[PBEsol ΔSCF on r2SCAN+rVV10 geometries] α-cristobalite SiO2(101) with 4.9 single silanols per nm², C atom (in C6H16HfN2; bonded to 3 H and C; one of 2 alike) of the adsorbed product of the step O-H* + O-Hf(NEtMe)3* → (O)2Hf(NEtMe)2* + HNEtMe (earlier: Hf(NEtMe)4 binds at O-H and loses NEtMe as HNEtMe), coverage 0.61 per nm² (remark: its lab check passed, but had no case like this; the product may have lower forms): C 1s core-level binding energy (CLBE, from the surface's pre-adsorption vacuum level, aligned to one measured peak) = 290.11 eV